Simulation summary

| formula | system | method | remark | quadrupole coupling C_Q of ⁶⁷Zn [MHz] | field-gradient asymmetry η |
|---|---|---|---|---|---|
| amorphous phase of InGaZnO$_{4}$ (270 K/ps quench) | Zn atom (bonded to 4 O; 2.52 Å from the defect) at interstitial H (charge -1; as H on metal; nearest metals Zn at 1.7 Å, Zn at 1.7 Å, Zn at 2.4 Å, Zn at 2.5 Å and Zn at 3.0 Å) | DFT-r2SCAN | such values missed their lab check; a learned potential made the glass; usually not the lowest form at this charge | 18.2 | 0.88 |